DFT-r2SCAN gives Y2CoPt4Ga3 (P-4m2) an electric field gradient V<sub>zz</sub> at Co of 0.41 ×10²¹ V/m², a Co NQCC (absolute value) of 4.20 MHz and a max. NQR freq. (Co) of 0.901 MHz. DFT-r2SCAN gives ZrAg2Au (I-4m2) an electric field gradient V<sub>zz</sub> at Au of -10.2 ×10²¹ V/m² and an EFG asymmetry (Au) of 0.00. r²SCAN+rVV10 gives mercury(II) selenide (HgSe) (Pnma) an electric field gradient V<sub>zz</sub> at Hg of 53.0 ×10²¹ V/m², an EFG asymmetry (Hg) of 0.23, a Hg NQCC (absolute value) of 496 MHz and a max. NQR freq. (Hg) of 250 MHz. DFT-r2SCAN predicts that Pd<sub>8</sub>Pt<sub>2</sub>Sb (C2/m) has an electric field gradient V<sub>zz</sub> at Pt of -6.07 ×10²¹ V/m² and an EFG asymmetry (Pt) of 0.15. DFT-r2SCAN predicts that stannite Cu<sub>2</sub>HgSnSe<sub>4</sub> has an electric field gradient V<sub>zz</sub> at Hg of 1.22 ×10²¹ V/m² and an EFG asymmetry (Hg) of 0.00. DFT-r2SCAN predicts that Ti6IrTe2 (P-62m) has an electric field gradient V<sub>zz</sub> at Ir of 36.3 ×10²¹ V/m², an EFG asymmetry (Ir) of 0.00, an Ir NQCC (absolute value) of 716 MHz and a max. NQR freq. (Ir) of 358 MHz. DFT-r2SCAN gives KHgIn<sub>3</sub> (I4mm) an electric field gradient V<sub>zz</sub> at Hg of -16.6 ×10²¹ V/m² and an EFG asymmetry (Hg) of 0.00. DFT-r2SCAN predicts that copper iron tin sulphide (Cu<sub>2</sub>FeSnS<sub>4</sub>) (P-42m) has an electric field gradient V<sub>zz</sub> at Sn of 1.34 ×10²¹ V/m². r²SCAN+rVV10 gives Cu<sub>2</sub>HgGeTe<sub>3</sub>S (Cm) an electric field gradient V<sub>zz</sub> at Hg of 8.60 ×10²¹ V/m² and an EFG asymmetry (Hg) of 0.82. DFT-r2SCAN predicts that LaOs2Al2B (P4/mmm) has an electric field gradient V<sub>zz</sub> at Os of -20.6 ×10²¹ V/m² and an EFG asymmetry (Os) of 0.71. DFT-r2SCAN predicts that Rb<sub>2</sub>IrTe<sub>3</sub>O<sub>12</sub> (C2/m) has an electric field gradient V<sub>zz</sub> at Ir of -25.9 ×10²¹ V/m² and an EFG asymmetry (Ir) of 0.30. r²SCAN+rVV10 gives Ta<sub>2</sub>IrTe<sub>6</sub> (C2/m) an electric field gradient V<sub>zz</sub> at Ir of -11.6 ×10²¹ V/m², an EFG asymmetry (Ir) of 0.50, an Ir NQCC (absolute value) of 230 MHz and a max. NQR freq. (Ir) of 120 MHz. DFT-r2SCAN gives ScPt<sub>2</sub>Sn (Pmmn) an electric field gradient V<sub>zz</sub> at Pt of -2.54 ×10²¹ V/m² and an EFG asymmetry (Pt) of 0.60. DFT-r2SCAN gives BaSc2Pt2 (I4/mmm) an electric field gradient V<sub>zz</sub> at Pt of -28.1 ×10²¹ V/m² and an EFG asymmetry (Pt) of 0.00. DFT-r2SCAN predicts that Sr<sub>2</sub>Pt<sub>3</sub>Au<sub>4</sub> (Fmmm) has an electric field gradient V<sub>zz</sub> at Au of -21.7 ×10²¹ V/m² and an EFG asymmetry (Au) of 0.13. DFT-r2SCAN gives Rh3Ir2Pt4 (C2/m) an electric field gradient V<sub>zz</sub> at Ir of -0.44 ×10²¹ V/m², an EFG asymmetry (Ir) of 0.34, an Ir NQCC (absolute value) of 8.74 MHz and a max. NQR freq. (Ir) of 4.45 MHz. DFT-r2SCAN gives Ti<sub>2</sub>IrZn<sub>5</sub> (Pbam) an electric field gradient V<sub>zz</sub> at Ir of 13.8 ×10²¹ V/m² and an EFG asymmetry (Ir) of 0.84. r²SCAN+rVV10 predicts that La<sub>6</sub>IrP<sub>2</sub>Se<sub>3</sub> (C2/m) has an electric field gradient V<sub>zz</sub> at Ir of 21.1 ×10²¹ V/m², an EFG asymmetry (Ir) of 0.45, an Ir NQCC (absolute value) of 415 MHz and a max. NQR freq. (Ir) of 215 MHz. DFT-r2SCAN predicts that ScPt<sub>2</sub>Ga (Cmcm) has an electric field gradient V<sub>zz</sub> at Pt of 22.6 ×10²¹ V/m² and an EFG asymmetry (Pt) of 0.82. DFT-r2SCAN gives Li<sub>4</sub>Mg<sub>2</sub>HgTl (P-4m2) an electric field gradient V<sub>zz</sub> at Hg of 0.51 ×10²¹ V/m² and an EFG asymmetry (Hg) of 0.00. DFT-r2SCAN predicts that Sc<sub>4</sub>IrAg (F-43m) has an electric field gradient V<sub>zz</sub> at Ir of 23.8 ×10²¹ V/m², an EFG asymmetry (Ir) of 0.00, an Ir NQCC (absolute value) of 469 MHz and a max. NQR freq. (Ir) of 234 MHz. DFT-r2SCAN gives TiPd<sub>2</sub>Pt (Amm2) an electric field gradient V<sub>zz</sub> at Pt of 13.3 ×10²¹ V/m² and an EFG asymmetry (Pt) of 0.19. DFT-r2SCAN gives Ti2NiPtGa2 (P-6m2) an electric field gradient V<sub>zz</sub> at Pt of 26.5 ×10²¹ V/m² and an EFG asymmetry (Pt) of 0.01. DFT-r2SCAN gives FeRuRh<sub>2</sub>Ir<sub>4</sub> (P4/mmm) an electric field gradient V<sub>zz</sub> at Ir of -2.81 ×10²¹ V/m², an EFG asymmetry (Ir) of 0.56, an Ir NQCC (absolute value) of 55.5 MHz and a max. NQR freq. (Ir) of 29.2 MHz. r²SCAN+U gives Ca<sub>2</sub>CoIrO<sub>6</sub> (P-1) an electric field gradient V<sub>zz</sub> at Ir of 2.73 ×10²¹ V/m², an EFG asymmetry (Ir) of 0.47, an Ir NQCC (absolute value) of 53.8 MHz and a max. NQR freq. (Ir) of 27.9 MHz. DFT-r2SCAN predicts that BaPtAl<sub>2</sub> (R-3m) has an electric field gradient V<sub>zz</sub> at Pt of 15.0 ×10²¹ V/m² and an EFG asymmetry (Pt) of 0.00. r²SCAN+U gives HgNiPuO6 (C2/c) an electric field gradient V<sub>zz</sub> at Hg of -55.3 ×10²¹ V/m², an EFG asymmetry (Hg) of 0.36, a Hg NQCC (absolute value) of 518 MHz and a max. NQR freq. (Hg) of 265 MHz. DFT-r2SCAN predicts that Sr<sub>4</sub>PtZn<sub>3</sub> (Pmm2) has an electric field gradient V<sub>zz</sub> at Pt of 14.1 ×10²¹ V/m² and an EFG asymmetry (Pt) of 0.94. DFT-r2SCAN gives RhPd6Pt12 (R-3) an electric field gradient V<sub>zz</sub> at Rh of -0.55 ×10²¹ V/m². DFT-r2SCAN predicts that Ca<sub>3</sub>Ir<sub>2</sub>Cu<sub>2</sub>Si<sub>4</sub> (Immm) has an electric field gradient V<sub>zz</sub> at Ir of 14.8 ×10²¹ V/m², an EFG asymmetry (Ir) of 0.02, an Ir NQCC (absolute value) of 291 MHz and a max. NQR freq. (Ir) of 146 MHz. DFT-r2SCAN gives Y<sub>3</sub>Ni<sub>2</sub>PtIn<sub>3</sub> (P-62m) an electric field gradient V<sub>zz</sub> at Pt of 11.5 ×10²¹ V/m² and an EFG asymmetry (Pt) of 0.00. DFT-r2SCAN predicts that CaAuSb (P6<sub>3</sub>/mmc) has an electric field gradient V<sub>zz</sub> at Au of 35.3 ×10²¹ V/m² and an EFG asymmetry (Au) of 0.00.